orthorhombic V3Ni10Cu5Pb2 [Amm2] was studied in r²SCAN, where its energy above competing phases equals 18 meV/atom, its cohesive energy equals 4.40 eV/atom and its states at Fermi level equals 0.44 per eV per atom.
trigonal Ti4AuB7 [P-3m1] was studied in r²SCAN (remark: with spin-orbit coupling), where its energy above competing phases equals 32 meV/atom.
monoclinic Cd15PbGe8Si8P32 [P2] was studied in r2SCANh (remark: with spin-orbit coupling), where its energy above competing phases equals 21 meV/atom.
orthorhombic barium metavanadate [Pbcn] was studied in r²SCAN, where its energy above competing phases equals 57 meV/atom.
Within r²SCAN, rhombohedral NaCo2O4 [R-3m] is found to have an energy above competing phases of 8 meV/atom and a states at Fermi level of 0.25 per eV per atom.
Within r²SCAN, hexagonal Zr5Cd4PbB8 [P-6m2] is found to have an energy above competing phases of 47 meV/atom and a states at Fermi level of 0.26 per eV per atom.
Within r2SCAN+U, monoclinic MnAuAlO4 [P2/c] (remark: with spin-orbit coupling) is found to have an energy above competing phases of 59 meV/atom.
monoclinic Zn2InGaAl2Sn2N8 [Pc] was studied in r2SCAN+rVV10, where its energy above competing phases equals 17 meV/atom.
Rb3LiHf11Te24 [P-1] was studied in r2SCAN+rVV10, where its energy above competing phases equals 24 meV/atom.
Within r2SCAN+rVV10, MoGa6Al7Sb6As7O [P1] is found to have an energy above competing phases of 246 meV/atom.
Within r²SCAN, monoclinic Sr11GdBi11Cu12MgS36 [Pm] (remark: with spin-orbit coupling) is found to have an energy above competing phases of 36 meV/atom.
trigonal Rb2Na4Ba6Sr3Te12 [P-3m1] was studied in vdW-DF-cx, where its energy above competing phases equals 48 meV/atom.
triclinic CdIn10SnTe12Se6 [P1] was studied in r2SCAN+rVV10, where its energy above competing phases equals 35 meV/atom.
Within r²SCAN, AlIr2O6 [P42/mnm] is found to have an energy above competing phases of -9 meV/atom and a states at Fermi level of 0.35 per eV per atom.
MnCoPtAl [P4/nmm] was studied in r²SCAN, where its energy above competing phases equals 26 meV/atom and its states at Fermi level equals 0.23 per eV per atom.
monoclinic TmTi31C32 [C2/m] was studied in r²SCAN, where its energy above competing phases equals 25 meV/atom.
triclinic GdGaAl22Ge6O48 [P1] was studied in r²SCAN, where its energy above competing phases equals 36 meV/atom.
Within r²SCAN, monoclinic Sr13Bi6O4 [Cm] is found to have an energy above competing phases of 37 meV/atom.
Within r²SCAN, monoclinic Ba3Sr4Ge13 [P21/m] is found to have an energy above competing phases of 50 meV/atom and a states at Fermi level of 0.13 per eV per atom.
triclinic PbGd15O24 [P1] was studied in r²SCAN, where its energy above competing phases equals 13 meV/atom.
Within r²SCAN, CuBe3AlO5 [R3m] is found to have an energy above competing phases of 11 meV/atom and a cohesive energy of 6.00 eV/atom.
Within r²SCAN, HfTaMoPb [C2/m] (remark: with spin-orbit coupling) is found to have an energy above competing phases of 76 meV/atom.
monoclinic silicon(IV) sulfide [C2/c] was studied in r2SCAN+rVV10, where its energy above competing phases equals -458 meV/atom.
Within r2SCAN+rVV10, trigonal Ca7Cd4Sb4Te5 [P-3m1] is found to have an energy above competing phases of 16 meV/atom.
Cs18Ti4O17 [P-1] was studied in r²SCAN, where its energy above competing phases equals 16 meV/atom.
triclinic Y4Bi4AuRhSn6O28 [P1] was studied in r2SCANh (remark: with spin-orbit coupling), where its energy above competing phases equals 52 meV/atom.
tetragonal KHf2N3 [I4/mmm] was studied in r²SCAN, where its energy above competing phases equals 10 meV/atom.
Within r2SCAN+rVV10, triclinic (AsH3)(H2S)7(As4S4)4 [P1] is found to have an energy above competing phases of 24 meV/atom.
Within r²SCAN, rhombohedral ScGa3O6 [R-3] is found to have an energy above competing phases of 46 meV/atom.
Within r²SCAN, cubic TaCo [Pm-3m] is found to have an energy above competing phases of -59 meV/atom and a states at Fermi level of 0.28 per eV per atom.
Within r²SCAN, rhombohedral TaNb2AuC2S [R3m] is found to have an energy above competing phases of 43 meV/atom and a states at Fermi level of 0.48 per eV per atom.
monoclinic Ag17Bi [C2/m] was studied in r²SCAN (remark: with spin-orbit coupling), where its energy above competing phases equals 32 meV/atom.